Calculated properties

PBEsol run on Cd2TeSe (P-4m2) finished: maximum phonon frequency at Γ (simulation cell) = 173.3 cm-1, ΔH_mix relative to CdTe (F-43m) and CdSe (F-43m) = 13.54 meV/atom
PET-OMAD-S (machine-learned potential) run on WSnTe2Se2 (P-1, triclinic) finished: ΔHf = -0.13 eV per atom
PBEsol run on (100)-oriented MnP-type tungsten phosphide surface, slab thickness = 11.4 Å finished: average nearest-neighbour interatomic distance = 2.443 Å, film thickness t from the outermost nuclear positions = 10.25 Å, minimum nearest-neighbour distance = 2.410 Å
PBE0@PBE run on HfSiO4 (hafnium silicate) (I4_1/amd, tetragonal) finished: calculated VBM–CBM gap = 8.19 eV [experiment: HfSiO4 (amorphous): band gap = 6.0 eV]
PBEsol run on ordered In0.5Al1.5O3 (R3, rhombohedral), Sn-for-In substitution (Sn_In), site fraction 1/4 finished: calculated largest spacing between adjacent energy levels near the Fermi level = 2.781 eV, calculated highest occupied to lowest unoccupied eigenvalue gap = 0.000 eV
PBEsol run on (001)-oriented rock salt magnesium sulfide surface, slab thickness = 12.9 Å finished: calculated VBM–CBM gap = 2.70 eV
PBEsol run on (11-20)-oriented 2H-zinc selenide surface, slab thickness = 6.1 Å (remark: doubtful: it includes the strain energy of another functional's geometry) finished: specific surface energy = 0.46 J m⁻² [experiment: ZnSe (F-43m): surface energy = 0.6 J/m² ((110) face, fracture energy, fracture experiments)]
r²SCAN+D3(BJ)-ATM run on PtSeTe (P3m1, trigonal), nanosheet, thickness of 4 layers finished: density of electronic states g(E) within roughly 0.2 eV on either side of the Fermi level = 0.238 states/eV per atom
r2SCAN run on In2Al3As5 (Cm), neutral As-on-Al antisite (site 3 of 3), 30-atom cell, from the pure elements (remark: doubtful) finished: energy of formation = 2.49 eV
r2SCAN run on NbPt2Si3 (Pmc21), Ti substituting for Nb, 1 in 4 finished: lattice constant a = 3.557 Å, cell length b = 9.360 Å, unit cell dimension c = 5.500 Å, average bond length at the dopant site (10 nearest neighbors) = 2.713 Å, relative change in mean atomic volume = -0.344 %
PBEsol run on Ta3AlC2 (P63/mmc) finished: density of electronic states g(E) within roughly 0.4 eV on either side of the Fermi level = 0.195 states/eV per atom
PBE+D3 run on fluorite-type LuH2 (Fm-3m), (111) surface, 11.6 Å film finished: workfunction = 3.05 eV